Calculated properties

| Formula | Symmetry | Case | Theory | Wavenumber of the lowest-lying optical phonon at the Brillouin zone centre (negative if imaginary) [cm^-1] |
|---|---|---|---|---|
| half-Heusler MgAgSb | - | (001) in-plane biaxial strain of +2.4% | GGA-PBEsol | 128.7 |
| cubic Ag2O | Pn-3m, No. 224 | +1.6% biaxial (001) strain at constant perpendicular cell length | GGA-PBEsol | 43.29 |
| W2MoO9 | Cmmm, No. 65 | - | PET-MAD-S 1.6 (machine-learned potential) | -353.4 |
| Rb2AuInBr6 | Fm-3m | - | PET-OMAD-S (machine-learned potential) | -25.11 |